First-principles data

Within DFT-r2SCAN, Ba₂CaAg [P4mm, no. 99] is found to have a calculated energy band gap of 0.00 eV. Within r2SCAN+rVV10, CsPuHBr₆ [P1, no. 1] is found to have a calculated energy band gap of 0.95 eV. Within GW (G0W0@HSE06), Hg₃BeSe₄ [I-42m, no. 121] is found to have a calculated energy band gap of 1.06 eV. Within DFT-HSE06, Ac₃NpP₂N₈ [P-3m1, no. 164] is found to have a calculated energy band gap of 1.82 eV. Within DFT-HSE06, Sr2CuZrSe5 [Cmc21] is found to have a calculated energy band gap of 0.00 eV. CrRu₃P₂ [Pmc2₁, no. 26] was studied in DFT-HSE06, where its calculated energy band gap equals 0.00 eV. Cd2(PO4)(OH) [P-1] was studied in DFT-HSE06, where its calculated energy band gap equals 4.07 eV. C₃H₁₅Cl₃MnNO₃P [P2₁, no. 4] was studied in DFT-HSE06, where its calculated energy band gap equals 5.35 eV. Cu₃CrSe₄ [I-42m, no. 121] was studied in DFT-r2SCAN, where its calculated energy band gap equals 0.00 eV. Within DFT-r2SCAN, RbDy₂CuSeS₃ [Cmcm, no. 63] (remark: 4f levels left out) is found to have a calculated energy band gap of 1.06 eV. Ba₆IrBi₂ [P2₁/c, no. 14] was studied in r2SCAN+rVV10, where its calculated energy band gap equals 0.00 eV. Ce₃ReN₆ [Cmc2₁, no. 36] was studied in DFT-r2SCAN, where its calculated energy band gap equals 0.00 eV. Within DFT-HSE06, Hf3NbSe8 [R-3m] is found to have a calculated energy band gap of 0.00 eV. Within DFT-HSE06, SrPuCl₄ [C2/c, no. 15] is found to have a calculated energy band gap of 1.48 eV. Mg₂TcN₃ [P-1, no. 2] was studied in DFT-r2SCAN, where its calculated energy band gap equals 0.86 eV. Within DFT-HSE06, SrCa₈As₆ [R-3, no. 148] is found to have a calculated energy band gap of 2.05 eV. Eu₂SiO₄(CO₃) [P-1, no. 2] was studied in DFT-HSE06, where its calculated energy band gap equals 2.90 eV. CaU₂O₇ [R-3m, no. 166] was studied in DFT-HSE06, where its calculated energy band gap equals 3.34 eV. Sr₂NbWN₅ [Cmc2₁, no. 36] was studied in DFT-r2SCAN, where its calculated energy band gap equals 2.33 eV. Within DFT-HSE06, Na₂Cr₂PuS₆ [C2/m, no. 12] is found to have a calculated energy band gap of 1.90 eV. BaPdO₃ [R-3m, no. 166] was studied in DFT-HSE06, where its calculated energy band gap equals 1.98 eV. Nd₅Mn₂O₁₂ [C2/m, no. 12] was studied in DFT-HSE06 (remark: 4f levels left out), where its calculated energy band gap equals 0.00 eV. Within r2SCAN+rVV10, LiRaAs [P6₃/mmc, no. 194] is found to have a calculated energy band gap of 1.11 eV. Within DFT-HSE06, Cd2Ge7O16 [P-4b2] is found to have a calculated energy band gap of 4.30 eV. K₂SnSi₃O₉ [P6₃/m, no. 176] was studied in DFT-r2SCAN, where its calculated energy band gap equals 4.86 eV. SrMg₂Cu₂ [C2/m, no. 12] was studied in DFT-r2SCAN, where its calculated energy band gap equals 0.00 eV. GaBr₂F [Pnna, no. 52] was studied in DFT-HSE06, where its calculated energy band gap equals 4.38 eV. Within DFT-HSE06, AgGeF₆ [P-1, no. 2] is found to have a calculated energy band gap of 3.06 eV. Within DFT-HSE06, Tl₃NdAc₂Te₆ [C2/m, no. 12] (remark: 4f levels left out) is found to have a calculated energy band gap of 1.45 eV. Within GW (G0W0@r2SCAN), La₂MgMnO₆ [R-3, no. 148] is found to have a calculated energy band gap of 4.34 eV. Nd3CoGaS7 [P63] was studied in DFT-HSE06 (remark: 4f levels left out), where its calculated energy band gap equals 2.04 eV. Tl3VF6 [R-3m] was studied in DFT-HSE06, where its calculated energy band gap equals 3.58 eV.